At the r2SCAN+U level, alpha-Fe2O3 shows an a-axis length of 5.048 Å and a unit cell dimension c of 13.785 Å. In experiments on it, a = 5.035 Å (hematite).